According to r2SCAN, Cu2HgGeSe3S (Cm) has a rigidity modulus of 25.4 GPa, a Young's modulus of 67.5 GPa, a ν of 0.33, a calculated density of 6.22 g/cm3, a bulk modulus of elasticity of 66.1 GPa and an elastic anisotropy (universal index) of 0.92. According to r2SCAN, LiEu₄(CN₂)₃I₃ (P6₃/mmc) has an average electron effective mass of 1.80 m0.